Calculated properties

Task: estimate the r²SCAN+rVV10 result for a chromium (100)/platinum manganese (001) stack.
Answer: ideal work of separation (W_sep) 4.80 J m-2, minimum atom–atom distance between film and substrate 2.70 Å and Φ(film) − Φ(substrate) -1.35 eV

Q: What does DFT-r2SCAN give for a (0001)-oriented hexagonal TiFe₆Ge₆ surface in P6/mmm?
A: The WF is 5.09 eV.

Q: What does r²SCAN with hybrid band edges give for a film of amorphous Ti₀.₉Ga₀.₁O₁.₉₅ on 4H-SiC (remark: a learned potential made the glass; this method failed a lab check: barrier for electrons)?
A: The electron injection barrier is -0.329 eV.

Q: What does r²SCAN+rVV10 with HSE06 band edges give for Al₅C₃N (0001) contacted by vanadium nitride (100) (remark: this method failed a lab check: a barrier's change between two metals on one substrate)?
A: The electron injection barrier is 0.869 eV and the hole injection barrier is 1.43 eV.

Task: estimate the r²SCAN+rVV10 result for Pm-3m BaNbO3(110) on Fm-3m Cu(110), fit 4.
Answer: ideal work of separation (W_sep) 1.31 J m-2, minimum atom–atom distance between film and substrate 1.95 Å and Φ(film) − Φ(substrate) -1.58 eV

Task: estimate the r²SCAN+rVV10 result for a nickel monoboride (010)/potassium antimonide (10-11) stack.
Answer: minimum atom–atom distance between film and substrate 2.43 Å and interfacial dipole shift 3.53 eV

Q: What does DFT-r2SCAN give for the (10-17) surface of Y2N in R-3m?
A: The surface energy is 1.13 J m-2.

Task: estimate the r²SCAN+rVV10 result for a PtSn₂ (111)/hexagonal niobium nitride (10-11) stack.
Answer: ideal work of separation (W_sep) 2.67 J m-2, minimum atom–atom distance between film and substrate 2.74 Å and Φ(film) − Φ(substrate) 0.638 eV

Q: What does r²SCAN+rVV10 with HSE06 band edges give for P21/c Ba2Bi2O5(100) on P42/nmc ZrO2(101)?
A: The E_v(film) - E_v(substrate) is 1.50 eV and the E_c(film) - E_c(substrate) is -1.47 eV.

Q: What does r²SCAN+rVV10 give for F-43m InP(110) on Immm CsS(101)?
A: The ideal work of separation (W_sep) is 0.543 J m-2, the minimum atom–atom distance between film and substrate is 2.65 Å and the interfacial dipole shift is 3.63 eV.

Task: estimate the r²SCAN+rVV10 with HSE06 band edges result for thallium bismuth sulfide (10-14)/silicon (100).
Answer: E_v(film) - E_v(substrate) -0.0377 eV and E_c(film) - E_c(substrate) -0.757 eV

Task: estimate the r²SCAN+rVV10 result for a ZrCoBi (110)/germanium monosulfide (001) stack.
Answer: ideal work of separation (W_sep) 1.01 J m-2, minimum atom–atom distance between film and substrate 2.16 Å and interfacial dipole shift -0.325 eV